Calculated properties

- amorphous InGaZnO4 (cooled at 3 K/ps), 18 O atoms (those within 4 Å of the defect) at an O vacancy holding one H (charge -1; as H on metal; the missing O was bonded to 1 In, 1 Ga and 2 Zn; nearest metals Ga at 1.2 Å, Ga at 1.7 Å, Ga at 2.8 Å, Zn at 3.0 Å and In at 3.3 Å): r2SCAN (remark: not checked against measurements; a learned potential made the glass; it may ionize in a larger cell; metals trap two of the electrons, and in HSE06 such forms are almost never as stable as charge +1; without the cell's charged background, about 0.2 eV higher per unit of positive charge) mean O 1s binding energy shift in the initial-state approximation, relative to the same atoms without the defect -0.11 eV